Calculated properties

We ran r²SCAN+D3(BJ) on a neutral iodine vacancy (site 1 of 3) in Sc2I3 [C2/m] (30 atoms/cell) and found that its net magnetic moment of the simulation cell (spin only) is 1 Bohr magnetons and its maximum local spin moment is 0.256 Bohr magnetons.

We ran LDA on a sulfur-on-antimony substitution in SrMn2Sb2 [P-3m1] (1 out of 12) (remark: doubtful) and found that its net magnetic moment of the simulation cell (spin only) is 0.104 Bohr magnetons and its maximum local spin moment is 4.160 Bohr magnetons.

When a neutral N vacancy in NaTaN2 [I-42d] (32-atom cell) is calculated with r²SCAN+D3(BJ)-ATM, the net magnetic moment of the simulation cell (spin only) is 1 Bohr magnetons and the maximum local spin moment is 0.084 Bohr magnetons.

We ran GGA-PBEsol on an indium-on-cadmium substitution in Mg2Cd2ZnTe5 [I-4m2] (dopant: In, 10%) (remark: doubtful: the moment doesn't fit the electron count, so bands are partly filled on this k-mesh) and found that its net magnetic moment of the simulation cell (spin only) is 0.748 Bohr magnetons and its maximum local spin moment is 0.149 Bohr magnetons.